Computed values

r2SCAN run on La3Sn2Si [Cmcm] finished: atomic volume = 30.2 Å^3/atom
r2SCAN+U run on Fe₉Si₅O₂₀ [No. 5] finished: atomic volume = 10.1 Å^3/atom
r2SCAN+U run on Li₉Fe₅O₁₄ [No. 1] finished: atomic volume = 8.5 Å^3/atom
r2SCAN+rVV10 run on BeC₂O₄ [No. 140] finished: atomic volume = 11.1 Å^3/atom
HSE06 run on LuAc₂ScO₆ [No. 11] finished: atomic volume = 14.6 Å^3/atom
r2SCAN run on BaHgSiTe₄ [No. 23] finished: atomic volume = 36.6 Å^3/atom
r2SCAN run on Sr₂NiRuO₆ [No. 127] finished: atomic volume = 11.6 Å^3/atom
r2SCAN run on ThIr [No. 63] finished: atomic volume = 23.4 Å^3/atom